First-principles data

At the TM level, ZrGe (P63/mmc) shows an electronic DOS in a window of about ±0.2 eV centered on the Fermi energy of 0.408 states/eV per atom and an avg. Fermi velocity vF of 4.323 10⁵ m/s.

At the DFT (LDA) level, MoCo5PtAl (Amm2) shows an electronic DOS in a window of about ±0.2 eV centered on the Fermi energy of 1.260 states/eV per atom, a spin polarization P close to the Fermi level of -5.44 % and a largest local spin magnetic moment μ_spin of 0.612 μB.